C2H7ClN4O4S (P-1) by HSE06+D3 -> calculated bandgap energy 4.57 eV
Hf2ZrSe4Te2 (P-3m1), ε_biax = +1.5% in the (0001) plane by r²SCAN+D3(BJ) -> strain energy 4.068 meV/atom, mean in-plane stress σ_∥ (positive = tensile) 1.694 GPa
BaCa2Zn2MgCd (R3m) by PBEsol -> DOS within ~0.2 eV of E_F 0.872 states/eV per atom, isotropic shear modulus μ (Hill approximation) 10.82 GPa, Young's modulus E in the Hill approximation 28.34 GPa, single-crystal elastic constant C11 54.17 GPa, single-crystal elastic constant C12 22.25 GPa, single-crystal elastic constant C13 19.53 GPa
Sc3Zn4Si2 (P-62m) by HSE06 -> bulk elastic modulus 98 GPa